{"formula": "gas-phase reaction SiH3(tBu) → SiH2 + isobutane", "xc": "r2SCAN-D4//PBE0-D3(BJ)", "remark": "the same calculation in ωB97M-V missed its lab check", "Δ‡H at 298 K (one step) [kJ mol⁻¹]": 263.6}
{"formula": "bare Si(100) p(2×2) surface with tilted dimers", "case": "surface Si atom (bonded to 3 Si, and to Si of the adsorbate; 0.3 Å below the adsorbate-free surface's top heavy atom) beside reacted SiH3(NEt2) (split into SiH3 (on Si) and C4H10N (on Si)), adsorbate coverage of 0.85 per nm²", "xc": "HSE06 ΔSCF on r2SCAN+rVV10 geometries", "remark": "its lab check passed, but had no case like this; other products may be lower", "Si 2p3/2 XPS binding energy referred to the vacuum level of the surface before adsorption and calibrated to a single measured peak [eV]": 104.12, "Si 2p3/2 BE shift from the substrate signal [eV]": -0.18}
{"formula": "InCl(OH2) + Cl channel of gas-phase InCl2(OH2) dissociation", "xc": "ωB97M-V//ωB97X-D3(BJ)", "remark": "not checked against measurements", "bond dissociation energy (BDE) at 0 K [eV]": 2.14}
{"formula": "OH-terminated amorphous SiO2 (4.1 OH nm⁻²)", "case": "C atom (in C7H9O2Si; bonded to 3 H and O) of the adsorbed product of the step O-SiPh(OMe)2* + H2O → O-SiPh(OH)(OMe)* + MeOH (earlier: SiPh(OMe)3 binds at O-H and loses OMe as MeOH), adsorbate coverage of 0.69 per nm²", "xc": "r2SCAN on r2SCAN+rVV10 geometries", "remark": "one small patch, and a learned potential made the glass; the surface is metastable, as it has a lower form; the product may have lower forms", "initial-state Bader charge of C (no core hole) [e]": 0.54, "net Bader charge of the core-ionized carbon atom, core-hole charge included [e]": -0.56, "screening electrons gained by the adsorbate with the core hole (Bader count, which overstates charge transfer)": 0.05}
{"formula": "the gas-phase reaction Sc(SH)3 → Sc(SH)2 + SH", "xc": "a collision-limit estimate on CCSD(T)//PBE0-D3(BJ)", "remark": "not checked against measurements", "upper bound on log10(k∞/s⁻¹) at 200 °C": -24.6, "upper bound on log10(k∞/s⁻¹) at 300 °C": -17.2, "upper bound on log10(k∞/s⁻¹) at 400 °C": -12.0}
{"formula": "TiO2 in the rutile structure with Ba on 1 of the Ti sites and 1 O site left vacant in 12 formula units", "case": "lowest in energy of the configurations sampled, zero-stress P1 structure, undistorted rutile axes a ≤ b, monodomain at 0 K with strain held fixed", "xc": "DFT-PBEsol", "remark": "the same calculation in r2SCAN+rVV10 missed its lab check; the rutile cell is probably only metastable; the rutile cell is partly reconstructed; the rutile cell can't hold a distortion that may lower it; the cell is polar, so this may be a frozen ferroelectric's response; undoped rutile TiO2 comes out much too soft", "static relative permittivity ε_r (lowest principal value)": 54.3, "intermediate principal static dielectric constant": 66.6, "largest principal component of the total (electronic + ionic) static dielectric tensor": 118}
{"formula": "a-SiO_x with x = 1.5 (simulation cell: Si44O66)", "case": "reaction Si-Si + HF → Si-F + H-Si of one molecule with one Si-Si bond, at one 2.37 Å bond picked for a low product, with the attacked Si bonded to 3 O and 1 Si, and the leaving Si to 2 O and 2 Si at angles of 99°, 109° and 117° to the bond, at the transition state", "xc": "r2SCAN+rVV10", "remark": "the glass is a bond-switching model; other bonds change too", "imaginary frequency ν‡ with the rest of the glass network frozen [cm^-1]": 888, "distance between the attacked and leaving Si atoms [Å]": 2.67, "interatomic distance from the attacked Si center to the F of the reacting molecule [Å]": 2.01, "F(molecule)–H(transferred) distance [Å]": 1.20, "leaving Si–transferred H separation [Å]": 1.77}
{"formula": "InGaZnO4", "sg": "P2/m", "case": "Sn on Ga's site next to a vacancy of Zn, Ga and Zn ordered in rows, charge 0, spin 1/2, about C1 symmetry, nucleus: O with 1 Zn at 2.01 Å and 3 In at 2.14 to 2.18 Å, 2.72 Å from the atom with the most spin", "xc": "PBEsol on HSE06 geometries", "remark": "this charge is never the stable one", "isotropic hyperfine parameter a for ¹⁷O [MHz]": 1.00, "¹⁷O axial hyperfine parameter b with A∥ = a + 2b [MHz]": -11.5, "integrated spin magnetization in the atom's Voronoi volume [electrons]": 0.069}
{"formula": "monoclinic HfO2", "sg": "P21/c", "case": "S_{O}-In_{Hf}, charge +3, at a 4-fold site of O, C1 symmetry, local vibrational mode: the highest of 2, mainly a stretch of O-S", "xc": "PBEsol at r2SCAN's lattice", "remark": "its lab check passed, but had no case like this; may lie within the host's longitudinal optical band", "harmonic frequency ω [cm^-1]": 841}
{"formula": "α-Ga2O3", "sg": "R-3c", "case": "N on O's site, charge -1", "xc": "DFT-PBEsol", "N–Ga distance to the 2 nearest Ga neighbors [Å]": 1.89, "N–Ga bond-stretching stiffness for each of the 2 Ga atoms closest to N [eV/Å²]": 11.5, "N–Ga distance (3rd to 4th nearest Ga atoms) [Å]": 1.97, "N–Ga bond-stretching force constant k (3rd–4th closest Ga atoms) [eV/Å²]": 6.8}
{"formula": "[Ru(OH)(H2O)5]2+ in water", "case": "doublet state, octahedral geometry", "xc": "B3LYP-D4/C-PCM with 12 explicit outer waters", "Ru–O(H) bond length (avg.) [Å]": 1.973, "mean ruthenium–oxygen distance for inner-sphere water ligands [Å]": 2.082, "mean H-bond count with outer waters (solute as donor)": 10.3, "avg. no. of H-bonds accepted from outer H₂O": 2.7}
{"formula": "gaseous RhOF⁻", "case": "quartet, anion of: fluorooxorhodium", "xc": "ωB97X-D3(BJ)", "rhodium–oxygen distance [Å]": 1.738, "rhodium–fluorine distance [Å]": 2.004, "fluorine–rhodium–oxygen angle [deg]": 180}
{"formula": "reaction SnF2Cl(g) + e⁻ → SnFCl⁺(g) + F(g) + 2e⁻", "xc": "CCSD(T)//ωB97X-D3(BJ)", "remark": "not checked against measurements", "0 K thermochemical limit for the reaction [eV]": 13.23}
{"formula": "TiN(111), with a full layer of NH in the places of the next N", "case": "reaction N-TiCl3* + NH3 → N-TiCl2(NH2)* + HCl (co-reactant's ligand exchange; following N-H* + TiCl4 → N-TiCl3* + HCl; the grafted Ti is bonded to one N and two NH of the surface), 0.93 nm² surface cell", "xc": "r2SCAN+rVV10", "interatomic distance of the newly created Ti-N bond in the reaction product [Å]": 1.89, "interatomic distance of the newly created H-N bond in the reaction product [Å]": 1.02}
{"formula": "vacant O site near the boundary between non-crystalline SiO2 and non-crystalline InGaZnO4 (model 2)", "case": "a-SiO2 side, 4.4 Å from interface 2, site with 2 Si nearest neighbors", "xc": "hybrid DFT (HSE06)", "remark": "one site in one model", "net spin polarization N↑ − N↓ in charge state +2 [μB]": 0.00, "shortest Si-Si distance across the vacancy in charge state +2 [Å]": 5.06}
{"formula": "gaseous ZrF(OH)", "case": "name: fluoro(hydroxo)zirconium", "xc": "ωB97M-V//ωB97X-D3(BJ)", "remark": "a ground state's spin is unsure", "lowest-energy spin multiplicity": 3}
{"formula": "first transition state in the aqueous oxidation of the Si-Si bond of SiH(OH)2-SiH3 (a cluster model of silicon) by HO2⁻", "case": "3 further explicit waters, etchant at 1 mol/L, multistep oxidation; at this point: Si-O forms", "xc": "B3LYP-D4/C-PCM", "Si–Si distance to the leaving group [Å]": 2.351, "imag. freq. (abs. value) [cm^-1]": 82, "d(Si–O) of the forming bond [Å]": 2.225, "bond angle between the attacking and departing groups [deg]": 79}
{"formula": "MnP-type RhSb", "case": "at the r2SCAN equilibrium geometry, lattice constants ordered b < a < c", "xc": "PBEsol + Boltzmann transport with a constant mean free path", "remark": "not checked against measurements", "three-axis-averaged transverse orbital Δρ/ρ(0) at Bℓ = 100 T nm (ℓ the mean free path) [%]": 1.3, "three-axis-averaged transverse orbital Δρ/ρ(0) at Bℓ = 1000 T nm (ℓ the mean free path) [%]": 39, "ordinary (orbital) longitudinal magnetoresistance averaged over three axes at a field–mean-free-path product of 100 T nm [%]": 0.61, "ordinary (orbital) longitudinal magnetoresistance averaged over three axes at a field–mean-free-path product of 1000 T nm [%]": 11}
{"formula": "wurtzite GaN", "case": "point defect W_{i}, spin magnetic moments of 1 and 2 μB in charge states +3 and +2, respectively, metastable in charge state +3", "xc": "DFT (r2SCAN)", "remark": "such values missed their lab check", "reorganization energy in charge state +3, from the optimized geometry of charge state +2 [eV]": 0.56, "Huang–Rhys factor S for relaxation in charge state +3 from the geometry of charge state +2": 16, "energy of the effective phonon mode at charge +3, 1D configuration coordinate for the +3/+2 transition [meV]": 30, "reorganization energy in charge state +2, from the optimized geometry of charge state +3 [eV]": 0.65, "Huang–Rhys factor S for relaxation in charge state +2 from the geometry of charge state +3": 18, "energy of the effective phonon mode at charge +2, 1D configuration coordinate for the +3/+2 transition [meV]": 31}
{"formula": "P21/c ZrO2 with 6.25% of the cations replaced by Sn", "case": "no applied stress, one SQS realization with cell contents Zr30Sn2O64", "xc": "HSE06 on r2SCAN+rVV10 geometries", "remark": "not checked against measurements", "E_HOMO − E_HOMO(polar Pca2_1 phase), anion-aligned [eV]": 0.01, "CBM relative to the polar Pca21 phase's CBM, anion-aligned [eV]": -0.23}
{"formula": "monoclinic Nb6C5", "xc": "rev-vdW-DF2", "remark": "not checked against measurements", "enthalpy of formation [eV atom⁻¹]": -0.68}
{"formula": "hcp-Ru STGB (11-23)[1-100] with B solute", "case": "A = 0.83 nm² per solute", "xc": "DFT (r2SCAN)", "remark": "not checked against measurements; the host has moments that may be an artifact", "bulk-to-free-surface segregation energy of an interstitial solute in Ru, solute left as cleaved (negative ⇒ segregation favoured) [eV]": -1.98}
{"formula": "rock salt Al0.67Sc0.33N with Mg on 8.33% of the cation sites and O on 8.33% of the anion sites", "case": "stress-free, one quasi-random Al28Sc16Mg4N44O4 cell", "xc": "DFT (r2SCAN)", "remark": "not checked against measurements", "a lattice parameter [Å]": 4.236}
{"formula": "amorphous In-Ga-Zn oxide (In:Ga:Zn = 5:1:6)", "case": "O atom (bonded to 1 In, 1 Ga and 1 Zn; 3.28 Å from the defect) at an O vacancy (charge 0; the missing O was bonded to 2 In and 2 Zn; nearest metals In at 1.6 Å, Zn at 1.8 Å, Zn at 2.1 Å, In at 2.3 Å and Ga at 3.7 Å)", "xc": "HSE06 on r2SCAN geometries", "remark": "such values missed their lab check; a learned potential made the glass", "¹⁷O quadrupolar coupling constant C_Q [MHz]": 6.39}